Calculated properties

| compound | space group | system | functional | remark | result |
|---|---|---|---|---|---|
| cubic CaLaAuCu | F-43m | - | SOGGA | - | bulk modulus 64 GPa |
| tetragonal YCuMnGe2 | I-4m2 | - | r2SCAN+rVV10 | - | net moment 0.74 μB per atom |
| Cd2SeTe | P-4m2 | -0.75% uniaxial strain along [001] | SCAN | - | theoretical smallest direct gap 0.781 eV |
| trigonal MgCdHgSe3 | P3m1 | - | PET-OMat-S (machine-learned potential) | - | volume 29.2 Å³ per atom |
| tetragonal CsKIn2Pb2 | P4mm | [100]–[001] shear strain: +3.38% | r2SCAN meta-GGA | doubtful | density of states within about 0.2 eV of the Fermi level 0.176 states/eV per atom |
| rhombohedral NaTlSe2 | R3m | - | r2SCAN meta-GGA | doubtful | hole mass (harmonic mean over directions) 0.614 m_e |
| Bi2O2S | Pnnm | +1% uniaxial strain along [001] | BEEF-vdW | - | energy relative to the unstrained cell 0.622 meV/atom; uniaxial stress, positive in tension 1.155 GPa |
| tetragonal Ga3BP4 | P-4m2 | +1.5% (001) biaxial strain | OFR2 | - | energy relative to the unstrained cell 4.297 meV/atom; mean in-plane stress, positive in tension 2.366 GPa |
| tetragonal lithium gallium disulfide (LiGaS2) | P-4m2 | in the LiInS2 lattice | DFT (PBEsol) | - | lowest optical phonon at the zone centre (negative if imaginary) 125.2 cm⁻¹ |
| rhombohedral Ba2NF | R-3m | - | r2SCAN meta-GGA | - | energy of formation -1.97 eV per atom |
| rhombohedral CsScSe2 | R-3m | - | LAK | doubtful: it includes the strain energy of another functional's geometry | energy of formation -1.77 eV per atom |
| monoclinic Li2LuBiTe4 | P2/m | - | HSE06 hybrid DFT | - | mean distance from the Lu site to its 6 nearest neighbours 3.050 Å |